Compound & Symmetry & Theory & Result \\
\hline
RhScSi$_{2}$ & Pnma & r2SCAN meta-GGA & intraband plasma frequency Ω$_{p}$ 2.5 eV; rms electron speed at E$_{F}$ 0.48 ×10⁶ m/s; logarithmic average phonon frequency ω$_{log}$ 25 meV; ħω̄_2 29 meV; λ⟨ω²⟩ 190 meV²; phonon energy at which the cumulative electron-phonon coupling λ(ω) reaches half its total 26 meV \\
Pt$_{3}$Pa & P6$_{3}$/mmc & r2SCAN meta-GGA & intraband plasma frequency Ω$_{p}$ 3.4 eV; rms electron speed at E$_{F}$ 0.42 ×10⁶ m/s; logarithmic average phonon frequency ω$_{log}$ 9.8 meV; ħω̄_2 11 meV; λ⟨ω²⟩ 35 meV²; phonon energy at which the cumulative electron-phonon coupling λ(ω) reaches half its total 9.5 meV \\
zeta-Fe2N-type W$_{2}$C & - & r2SCAN meta-GGA & intraband plasma frequency Ω$_{p}$ 5.1 eV; rms electron speed at E$_{F}$ 0.51 ×10⁶ m/s; logarithmic average phonon frequency ω$_{log}$ 18 meV; ħω̄_2 32 meV; λ⟨ω²⟩ 770 meV²; phonon energy at which the cumulative electron-phonon coupling λ(ω) reaches half its total 16 meV \\
InCu$_{2}$La$_{2}$ & P4/mbm & r2SCAN meta-GGA & intraband plasma frequency Ω$_{p}$ 3.4 eV; rms electron speed at E$_{F}$ 0.39 ×10⁶ m/s; total density of states at E$_{F}$ (spin up + spin down) 0.69 per eV per atom; electron-phonon interaction constant λ$_{el}$-ph 0.69; transport electron-phonon coupling constant 0.76; phonon energy at which the cumulative transport electron-phonon coupling reaches half its total 7.6 meV \\
D88 Zr$_{5}$Si$_{3}$ & - & r2SCAN meta-GGA & ω$_{p}$ (E ∥ a) 2.4 eV; plasma frequency ω$_{p}$ along c 3.4 eV \\
Mn3Pt & P-4m2 & DFT (PBEsol) & Drude plasma frequency for carriers of each spin separately 2.3 eV; per-spin electronic density of states D(E$_{F}$) 0.74 per eV per atom; electron–phonon coupling constant λ for each spin channel 0.92; transport e-ph coupling strength for each spin direction 0.83 \\
ThCr2Si2-type Rh$_{2}$SrAs$_{2}$ & - & r2SCAN meta-GGA & intraband plasma frequency Ω$_{p}$ 4.2 eV; rms electron speed at E$_{F}$ 0.47 ×10⁶ m/s; total density of states at E$_{F}$ (spin up + spin down) 0.59 per eV per atom; electron-phonon interaction constant λ$_{el}$-ph 0.70; transport electron-phonon coupling constant 0.79; phonon energy at which the cumulative transport electron-phonon coupling reaches half its total 8.6 meV \\
Hg$_{3}$Y & P6$_{3}$/mmc & r2SCAN meta-GGA & intraband plasma frequency Ω$_{p}$ 5.2 eV; rms electron speed at E$_{F}$ 0.73 ×10⁶ m/s; total density of states at E$_{F}$ (spin up + spin down) 0.45 per eV per atom; electron-phonon interaction constant λ$_{el}$-ph 0.60; transport electron-phonon coupling constant 0.61; phonon energy at which the cumulative transport electron-phonon coupling reaches half its total 6.3 meV \\
AlGa$_{2}$Nb & I$\bar{4}$m2 & r2SCAN meta-GGA & intraband plasma frequency Ω$_{p}$ 2.0 eV; rms electron speed at E$_{F}$ 0.44 ×10⁶ m/s; total density of states at E$_{F}$ (spin up + spin down) 0.13 per eV per atom; electron-phonon interaction constant λ$_{el}$-ph 0.08; transport electron-phonon coupling constant 0.08; phonon energy at which the cumulative transport electron-phonon coupling reaches half its total 30 meV \\
CaGa2Al2 & I4/mmm & r2SCAN meta-GGA & intraband plasma frequency Ω$_{p}$ 4.7 eV; rms electron speed at E$_{F}$ 0.73 ×10⁶ m/s; logarithmic average phonon frequency ω$_{log}$ 15 meV; ħω̄_2 21 meV; λ⟨ω²⟩ 220 meV²; phonon energy at which the cumulative electron-phonon coupling λ(ω) reaches half its total 15 meV \\
Rh$_{4}$YSi$_{2}$ & Pnma & DFT (PBEsol) & ω$_{p}$ (E ∥ a) 1.6 eV; plasma frequency along the b axis 2.9 eV; plasma frequency ω$_{p}$ along c 1.8 eV \\
Au$_{3}$Ag$_{2}$ & I4/mmm & PBEsol + SOC & intraband plasma frequency Ω$_{p}$ 7.8 eV; rms electron speed at E$_{F}$ 1.18 ×10⁶ m/s; total density of states at E$_{F}$ (spin up + spin down) 0.28 per eV per atom; electron-phonon interaction constant λ$_{el}$-ph 0.16; transport electron-phonon coupling constant 0.16; phonon energy at which the cumulative transport electron-phonon coupling reaches half its total 10 meV \\
NiCoSi$_{4}$ & P4/mmm & r2SCAN meta-GGA & intraband plasma frequency Ω$_{p}$ 5.8 eV; rms electron speed at E$_{F}$ 0.98 ×10⁶ m/s; total density of states at E$_{F}$ (spin up + spin down) 0.17 per eV per atom; electron-phonon interaction constant λ$_{el}$-ph 0.22; transport electron-phonon coupling constant 0.21; phonon energy at which the cumulative transport electron-phonon coupling reaches half its total 37 meV \\
Sn$_{4}$P$_{3}$ & R$\bar{3}$m & r2SCAN meta-GGA & intraband plasma frequency Ω$_{p}$ 4.8 eV; rms electron speed at E$_{F}$ 0.87 ×10⁶ m/s; total density of states at E$_{F}$ (spin up + spin down) 0.27 per eV per atom; electron-phonon interaction constant λ$_{el}$-ph 0.44; transport electron-phonon coupling constant 0.44; phonon energy at which the cumulative transport electron-phonon coupling reaches half its total 21 meV \\
Pd5Al3 & Pbam & r2SCAN meta-GGA & intraband plasma frequency Ω$_{p}$ 3.8 eV; rms electron speed at E$_{F}$ 0.48 ×10⁶ m/s; total density of states at E$_{F}$ (spin up + spin down) 0.35 per eV per atom; electron-phonon interaction constant λ$_{el}$-ph 0.27; transport electron-phonon coupling constant 0.29; phonon energy at which the cumulative transport electron-phonon coupling reaches half its total 14 meV \\
Ag$_{2}$PdLa & Cmcm & r2SCAN meta-GGA & intraband plasma frequency Ω$_{p}$ 3.7 eV; rms electron speed at E$_{F}$ 0.53 ×10⁶ m/s; total density of states at E$_{F}$ (spin up + spin down) 0.39 per eV per atom; electron-phonon interaction constant λ$_{el}$-ph 0.29; transport electron-phonon coupling constant 0.29; phonon energy at which the cumulative transport electron-phonon coupling reaches half its total 9.0 meV \\